At the MACE-MPA-0 (machine-learned potential) level, Y₂Fe₃Al (P6₃/mmc, hexagonal) (remark: without LO-TO splitting) shows a highest-frequency Γ mode without LO–TO splitting of 273 cm^-1.